## AlTi2O5 (023) surface (Cmcm), O-terminated, with 2 O beneath
DFT (r2SCAN) results
local moment on the titanium atoms nearest the surface: 0.22 Bohr magnetons

## Sc2RuAu (001) surface (P4/mmm), Au-terminated, with Sc beneath and, on the other side, Sc-terminated, with Ru beneath
DFT (r2SCAN) results
γ_avg: 1.37 J m-2
tensile surface stress averaged over both faces and all in-plane directions: 1.7 N/m

## CaGa2O4 (Pna21), N on O's site, site 4a at 0.09 0.13 0.52, in the growth that favours it most
r2SCAN with HSE06 band edges results
formation energy E_f of the defect with charge +3 for a Fermi level at the top of the valence band: -2.22 eV
formation energy E_f of the defect with charge +2 for a Fermi level at the top of the valence band: -1.13 eV
formation energy E_f of the defect with charge 0 for a Fermi level at the top of the valence band: 2.54 eV
formation energy E_f of the defect with charge -1 for a Fermi level at the top of the valence band: 5.31 eV

## Bi3InO6 (R-3), Pb on Bi's site
r2SCAN with HSE06 band edges results
transition level ε(+/-) measured from the VBM: 1.08 eV
transition level ε(+/-) measured down from the CBM: 2.31 eV

## digallium pentatelluride (101) surface (I4/m), Te-terminated, with Ga beneath
r2SCAN+rVV10 results
change in distance of the outermost Te atoms from the slab midplane on relaxation: 0.27 Å

## ζ-dimanganese nitride, N diffusion via vacancies, path: the easiest
r2SCAN on a learned potential's paths results
migration barrier: 1.43 eV

## UIrGa5 (001) surface (P4/mmm), terminated by a half layer of Ir, with 2 Ga beneath
DFT (r2SCAN) results
surface energy σ: 1.54 J m-2

## Cu2CdGeSe3S (010) surface (Cm), terminated by a half layer of CuSe, with CuSe beneath, from the bulk band edges
hybrid DFT (HSE06) results
conduction band minimum below the vacuum level: 4.95 eV